At the RPBE//rev-vdW-DF2 level, the elementary step Ti(CH3CH(CH2)CH3)F3* → Ti(CH3C(CH2)CH3)F3* + H* over Al3Ti(110) with Al termination (remark: this method puts whole depositions too far uphill) shows a ΔrE for separately adsorbed species of 0.76 eV.
According to rev-vdW-DF2, NiSi2(111), Si-terminated: cyclo[CCHCHCHCH]* → CHCHCHCCH* (remark: not checked against measurements) has a ΔrE for separately adsorbed species of 0.74 eV.